Calculated properties

Crystal	System	Theory	Shortest nitrogen-nickel distance [Å]	Shortest nitrogen-aluminum distance [Å]	N solute Bader net charge [e]	Solute-induced expansion normal to the boundary (relative to the clean boundary) [Å]
interstitial nitrogen at the Σ3 (112)[1-10] symmetric tilt grain boundary in NiAl with the CsCl structure	segregant areal density 2.49 nm^-2	r²SCAN	1.90	1.90	-2.30	0.09